First-principles data

SiHCl3 adsorbed on Mo(110) by rev-vdW-DF2 (remark: this method missed its lab check on binding energies; some starts fell apart, so it may be short-lived) -> harmonic free energy of adsorption at 10 Pa (200 °C) 0.60 eV, harmonic free energy of adsorption at 10 Pa (300 °C) 0.84 eV, harmonic free energy of adsorption at 10 Pa (400 °C) 1.08 eV